Q: What does DFT-r2SCAN give for Sn15Pr4SrC (No. 123) (no spin)?
A: The volume is 26.5 Å^3/atom.

Task: estimate the DFT-r2SCAN result for Lu2Se (No. 194).
Answer: volume 25.6 Å^3/atom

Task: estimate the r2SCAN+rVV10 result for AlGaCu2Te4 (No. 82).
Answer: volume 27.0 Å^3/atom

Task: estimate the r2SCAN+rVV10 result for MoBi24Sb7Te48 (No. 8).
Answer: volume 35.5 Å^3/atom